First-principles data

According to HSE06@PBE, the (100) surface of BeCdSn2P4 in I-4 (5.7 Å film) has a calculated energy band gap of 1.49 eV.

At the r²SCAN+SOC level, TiTaSi4 in Amm2 shows a calculated energy band gap of 0.00 eV.